CsSrCl3 (space group R-3) by HSE06 hybrid DFT => computed smallest direct band-gap energy E_g,dir 6.53 eV
La3Ti2N5I2 (space group I4/mmm) by r2SCANh => computed smallest direct band-gap energy E_g,dir 2.09 eV, volumetric mass density 5.86 g/cm³, energy above the convex hull of competing phases -111 meV atom⁻¹
trigonal Lu2SeO6 (space group P321, trigonal) by HSE06 hybrid DFT => computed smallest direct band-gap energy E_g,dir 4.67 eV, volumetric mass density 7.91 g/cm³
LiCrTcO4 (space group Imm2) by HSE06 hybrid DFT => computed smallest direct band-gap energy E_g,dir 3.22 eV
orthorhombic CsZnScSe3 (space group Cmcm, orthorhombic) by HSE06 hybrid DFT => computed smallest direct band-gap energy E_g,dir 2.69 eV
trigonal CaZrTeO6 (space group P312, trigonal) by HSE06 hybrid DFT => computed smallest direct band-gap energy E_g,dir 4.75 eV
LiCuO2 (space group C2/m) by HSE06 hybrid DFT => computed smallest direct band-gap energy E_g,dir 2.89 eV, volumetric mass density 4.54 g/cm³
monoclinic RbBi2AuO4 (space group C2, monoclinic) by HSE06 hybrid DFT => computed smallest direct band-gap energy E_g,dir 3.48 eV, volumetric mass density 6.27 g/cm³
tetragonal LuOI (space group P4/nmm, tetragonal) by HSE06 hybrid DFT => computed smallest direct band-gap energy E_g,dir 4.64 eV
trigonal MgB2C2 (space group P-3m1, trigonal) by HSE06 hybrid DFT => computed smallest direct band-gap energy E_g,dir 3.93 eV, volumetric mass density 3.18 g/cm³, energy above the convex hull of competing phases 180 meV atom⁻¹
cubic Rb2LiDyBr6 (space group Fm-3m, cubic) by HSE06 hybrid DFT (remark: 4f levels left out) => computed smallest direct band-gap energy E_g,dir 5.32 eV
tetragonal CaP2N4 (space group I-4, tetragonal) by HSE06 hybrid DFT => computed smallest direct band-gap energy E_g,dir 6.17 eV
orthorhombic Cs2LaBr5 (space group Pnma, orthorhombic) by HSEsol => computed smallest direct band-gap energy E_g,dir 5.43 eV, volumetric mass density 4.41 g/cm³, energy above the convex hull of competing phases -20 meV atom⁻¹
chalcopyrite MgSiP2 by HSE06 hybrid DFT => computed smallest direct band-gap energy E_g,dir 2.00 eV, volumetric mass density 2.28 g/cm³, energy above the convex hull of competing phases -68 meV atom⁻¹ [experiment: band gap = 2.03 eV (chalcopyrite), density = 2.29 g/cm³ (chalcopyrite, from lattice constants)]
monoclinic Ni2Mn3O8 (space group C2/m, monoclinic) by r2SCAN+U => computed smallest direct band-gap energy E_g,dir 1.45 eV
rhombohedral AgBiS2 (space group R-3m, rhombohedral) by HSE06 hybrid DFT => computed smallest direct band-gap energy E_g,dir 1.84 eV
CdS2O7 (space group P21/c) by r2SCANh => computed smallest direct band-gap energy E_g,dir 6.00 eV, volumetric mass density 2.89 g/cm³, energy above the convex hull of competing phases 14 meV atom⁻¹
hexagonal Pb2CdF6 (space group P-62m, hexagonal) by HSE06 hybrid DFT => computed smallest direct band-gap energy E_g,dir 4.25 eV
monoclinic LiYS2 (space group Cm, monoclinic) by HSE06 hybrid DFT => computed smallest direct band-gap energy E_g,dir 1.01 eV
monoclinic RbLiAl2Se4 (space group P2_1/m, monoclinic) by HSEsol => computed smallest direct band-gap energy E_g,dir 2.90 eV, volumetric mass density 3.69 g/cm³, energy above the convex hull of competing phases 43 meV atom⁻¹
monoclinic LiB2F7 (space group C2, monoclinic) by DFT (PBE) => computed smallest direct band-gap energy E_g,dir 8.77 eV
Rb2KCdF5 (space group P4/mmm) by HSE06 hybrid DFT => computed smallest direct band-gap energy E_g,dir 6.58 eV
cubic K2MoO4 (space group Fd-3m, cubic) by HSE06 hybrid DFT => computed smallest direct band-gap energy E_g,dir 6.18 eV
Na2Be4SiP2 (space group I4/mmm) by HSE06 hybrid DFT => computed smallest direct band-gap energy E_g,dir 0.65 eV